DFT results

At the GGA-PBEsol level, VO2 (I41/amd) shows a net magnetic moment of 0.3 μB/atom.